Simulation summary

r2SCAN-D4/SMD//B3LYP-D4 gives aqueous Si-Si bond oxidation by H2O2 with added HF in the SiH(SiH3)2-SiH3 cluster used to model silicon (3 further explicit waters, etchant at 1 mol/L, its parts already together, multistep oxidation) (remark: this method missed its lab check) a Gibbs energy change ΔG for forming the prereaction complex from the separated reactants at 25 °C of 30.0 kJ mol⁻¹, a ΔG(separated reactants → TS1) for Si-O formation with 4 H transfers at 25 °C of 93.9 kJ mol⁻¹, a G_rel (intermediate, scissile bond intact, 25 °C, zero at separated reactants) of 89.2 kJ mol⁻¹, a G_rel of TS2 (Si–O formation, Si–Si and O–O scission, 2 × H transfer, 25 °C, zero at isolated reactants) of 84.9 kJ mol⁻¹ and a G_rel of the product complex (25 °C, reference: infinitely separated reactants) of -443.7 kJ mol⁻¹.

r²SCAN predicts that the 11 O atoms (those within 4 Å of the defect) at an O vacancy (charge +2; the missing O was bonded to 1 Ga and 3 Zn; nearest metals Zn at 1.8 Å, Ga at 2.0 Å, Zn at 2.8 Å, Zn at 2.8 Å and In at 3.5 Å) in amorphous InGaZnO4 of low density (5.24 g/cm³) (remark: not checked against measurements; a learned potential made the glass; includes a lasting rearrangement of the glass; without the cell's charged background, about 0.2 eV higher per unit of positive charge) has an average initial-state O 1s BE shift vs. the same atoms in the defect-free cell of 0.06 eV.

HSE06 on r2SCAN geometries predicts that an O atom (bonded to 1 In and 3 Zn; 2.71 Å from the defect) at interstitial H (charge -1; as H on metal; nearest metals Zn at 1.7 Å, In at 2.1 Å, Zn at 2.3 Å, Ga at 2.6 Å and In at 3.2 Å) in non-crystalline In–Ga–Zn oxide with [In]:[Ga]:[Zn] = 1:1:2 (remark: such values missed their lab check; a learned potential made the glass; usually not the lowest form at this charge) has a NQCC C_Q for ¹⁷O of -2.99 MHz.

GGA-PBEsol gives Y,Ta-codoped polar orthorhombic HfO2 (Pca2₁) with 6.25% Y and 6.25% Ta on the cation sites (stress-free, one quasi-random Hf28Y2Ta2O64 cell, uniform polarization reversal with the polar and spacer layers swapping roles) (remark: not checked against measurements; another path to the same state is lower) an energy barrier to polarisation reversal, ΔE_b of 79.4 meV per formula unit.